When the (100) surface of GeTe (Pnma) (12.0 Å film) is calculated with DFT (PBE), the CBM depth below vacuum is 3.57 eV. Experiment gives GeTe (R3m) an electron affinity of 4.2 eV (2e+20 carriers per cm³, from Al-Al2O3-GeTe junction, tunnelling). We ran optB88-vdW on a neutral S-site vacancy (V_S) in a sheet of NbS₂ (36 atoms per supercell) and found that its electron work function is 5.90 eV. When Bi₂CsF₈Rb (P2/m) is calculated with SevenNet-0 (machine-learned potential), the GH is 18.02 GPa, the isotropic Young's modulus in the Voigt–Reuss–Hill (VRH) scheme is 47.04 GPa and the maximum zone-centre vibrational frequency of the computational cell is 410.8 cm⁻¹. When a Be atom occupying a Ga lattice site (Be_Ga) in AsGaInSb (R3m) (sublattice concentration 1/7) is calculated with DFT-LDA, the a is 4.193 angstrom, the length of lattice vector c is 21.23 angstrom, the average distance from the dopant site to its 4 nearest neighbors is 2.377 angstrom and the per-atom volume change ΔV/V0 is -2.742 %. We ran DFT (PBEsol) on the (112̄0) face of N₂SiZn (R3m) (film 6.1 angstroms in thickness) and found that its valence band maximum below the vacuum level is 5.70 eV. We ran DFT (PBEsol) on the (110) face of rocksalt INa (film 9.0 angstroms in thickness) and found that its surface formation energy is 0.22 J/m2. We ran DFT (r2SCAN) on the (010) surface of Li2PdO2 (Immm) (5.7 Å film) and found that its valence band maximum below the vacuum level is 4.30 eV. We ran DFT (PBE) on a neutral Te vacancy in Cs2MnTe2 (C2/c) (30-atom cell) and found that its calculated largest spacing between adjacent energy levels near the Fermi level is 0.848 eV and its calculated E_LUMO − E_HOMO is 0.848 eV. When the (101̄0) face of Al₅GaN₆ (P31m) (film 14.1 angstroms in thickness) is calculated with HSE06@PBE, the valence band maximum below the vacuum level is 6.77 eV. We ran SevenNet-0 (machine-learned potential) on Ca₃GeS (Pm3̄m) and found that its cell volume per atom is 29.2 Å³/atom. We ran DFT (PBEsol) on a neutral Mg vacancy (7-fold site) in Mg3Sb2 (P-3m1) (30-atom cell) and found that its average outward relaxation of the first-neighbor shell around the defect is -0.082 angstrom and its maximum host-atom displacement is 0.260 angstrom. We ran DFT (PBEsol) on LaLu₃O₁₄Zr₄ (R3̄m) (remark: doubtful) and found that its directional harmonic mean hole mass ⟨1/mh*⟩⁻¹ is 1.316 m0.